Simulation summary

According to r²SCAN, Sr4NiGa3 (Pmm2) has an occupation n_3d per Ni atom of 9.1, an EF-referenced center of mass of the occupied Ni 3d partial DOS of -1.46 eV, an occupation n_4s per Ga atom of 1.4, an EF-referenced center of mass of the occupied Ga 4s partial DOS of -5.97 eV, an occupation n_4p per Ga atom of 2.9 and an EF-referenced center of mass of the occupied Ga 4p partial DOS of -1.52 eV. At the r²SCAN level, Ag2Au5Pd5 (C2/m, no. 12) shows an enthalpy of formation of -0.11 eV/atom. According to r²SCAN, Ta2NbW2Mo4 (C2/m) has a 11 component of the elastic stiffness tensor in Voigt notation of 400 GPa, a 12 component of the elastic stiffness tensor in Voigt notation of 156 GPa, a 13 component of the elastic stiffness tensor in Voigt notation of 210 GPa, a 22 component of the elastic stiffness tensor in Voigt notation of 456 GPa, a 23 component of the elastic stiffness tensor in Voigt notation of 159 GPa and a 33 component of the elastic stiffness tensor in Voigt notation of 404 GPa. At the r²SCAN level, ZrTi3Bi2 (C2/m) shows an average Bader volume of Zr of 18.9 Å3, an average Bader volume of Ti of 15.8 Å3 and an average Bader volume of Bi of 37.7 Å3. According to r²SCAN, SrBe2N2 (I4/mcm) has a me* in the ab plane of 0.69 m_e and an electron mass parallel to the c-axis of 0.24 m_e. At the HSE06 level, Rb3S3Sn (C2/m, no. 12) shows a calculated min. direct gap of 3.14 eV, a calculated fundamental gap including spin–orbit effects of 3.11 eV and a calculated SOC-corrected minimum direct gap of 3.14 eV. According to r²SCAN, PdSr3 (Pnma, no. 62) has an average net Bader charge per Sr atom of 0.83 e and an average net Bader charge per Pd atom of -2.50 e. At the r2SCAN+U level, O14P4PbV2 (P-1, no. 2) shows a 44 component of the elastic stiffness tensor in Voigt notation of 48.0 GPa, a 55 component of the elastic stiffness tensor in Voigt notation of 62.5 GPa, a 66 component of the elastic stiffness tensor in Voigt notation of 34.5 GPa, a 14 component of the elastic stiffness tensor in Voigt notation of -0.7 GPa, a 15 component of the elastic stiffness tensor in Voigt notation of -21.0 GPa and a 16 component of the elastic stiffness tensor in Voigt notation of 11.6 GPa. According to r2SCAN+rVV10 shifted to the HSE06 gap, ILaP (C2/m, no. 12) has a n(0) of 2.54, a high-frequency relative permittivity of 6.45, a real refractive index (589 nm) of 2.87, a Δn (long-wavelength limit) of 0.136, a 589 nm birefringence of 0.253 and an E_onset (direct absorption, α = 1/μm) of 1.94 eV. According to r2SCAN+U shifted to the HSE06 gap, CoF5La (C2/c, no. 15) has a n(0) of 1.49, a high-frequency relative permittivity of 2.22, a real refractive index (589 nm) of 1.50, a Δn (long-wavelength limit) of 0.024, a 589 nm birefringence of 0.026 and an Abbe number (νd) of 72. According to r2SCAN+rVV10, Sn6As2Se3S (C2/m) has a partial DOS of Sn 5s states at EF per eV and Sn atom of 0.18, a partial DOS of Sn 5p states at EF per eV and Sn atom of 0.19, a partial DOS of As 4s states at EF per eV and As atom of 0.024, a partial DOS of As 4p states at EF per eV and As atom of 0.48, a partial DOS of Se 4p states at EF per eV and Se atom of 0.34 and a partial DOS of S 3p states at EF per eV and S atom of 0.15. According to r2SCAN+rVV10, C18H18Cl2F4N2Pd (P-1) has a minimum hydrogen–carbon bond distance d_min of 1.08 Å, a minimum nitrogen–carbon bond distance d_min of 1.29 Å, a minimum carbon–fluorine bond distance d_min of 1.35 Å, a minimum nitrogen–palladium bond distance d_min of 2.03 Å and a minimum palladium–chlorine bond distance d_min of 2.32 Å.